When a 2D sheet of ordered GaSe0.5S0.5 (uniaxial strain of +1% parallel to the shortest primitive vector) is calculated with HSE06, the computed smallest direct gap is 2.954 eV.